Compound & System & Method & Remark & Transition-state energy, E$_{TS}$, with the bare neutral site and HCl in the gas phase as the energy zero [eV] \\
\hline
regular Si-O bond near the interface of SiO$_{2}$ on the polar faces of GaN & 1.3 Å into the amorphous SiO2 from interface 1, the Ga face, (0001), of GaN against SiO2, total charge 0, reaction: among the atoms of Si-O + HCl, a step that breaks O-H and forms O-H & HSE06 & one path at one site in one model; a more direct path may be much lower; not checked against measurements & 0.10 \\